DFT results

Within PBEsol on r2SCAN geometries, the recoil ejection of H from the surface of Ge(100)-(2×1):H with one H per dimer Ge atom (kick 50° from the outward normal at a random open azimuth to the H atom, which has 1 H-Ge bond to the surface and is outermost, 1.28 nm² cell at 0 K) (remark: the same calculation in r2SCAN missed its lab check on differences between elements' cohesive energies) is found to have a neutral H removal energy at frozen geometry of 3.15 eV.

Within r²SCAN, the recoil ejection of HfCl3 from the surface of amorphous HfO2 slab, bare before 5.0 HCl per nm² were added (kick along the outward normal to the group HfCl3 as a whole with ligands that it shared with its neighbours, which has 3 Hf-O and 2 Cl-Hf bonds to the surface and whose Hf lies 2.27 Å below the highest atom, 1.19 nm² cell at 0 K) (remark: not checked against measurements; a learned potential made the glass) is found to have a ΔE for removal of neutral HfCl3 to infinity (all atoms frozen) of 12.99 eV.

The recoil ejection of H from the surface of HCl-modified Si(100) (5.1 HCl nm⁻² added to the bare p(2×2) buckled-dimer surface) (kick along the outward normal to the H atom, which has 1 H-Si bond to the surface and lies 0.81 Å below the highest atom, 1.18 nm² cell at 0 K) was studied in r2SCAN+rVV10 on r2SCAN geometries (remark: the same calculation in r2SCAN missed its lab check on differences between elements' cohesive energies), where its neutral H removal energy at frozen geometry equals 3.61 eV.

Within r2SCAN+rVV10 on r2SCAN geometries, the recoil ejection of N from the surface of β-phase Si3N4(0001) with Cl at 6.0 per nm² and NH at 6.0 per nm² (kick along the outward normal to the N atom, which has 3 N-Si bonds to the surface and lies 1.73 Å below the highest atom, 1.50 nm² cell at 0 K) (remark: not checked against measurements) is found to have a neutral N removal energy at frozen geometry of 11.05 eV.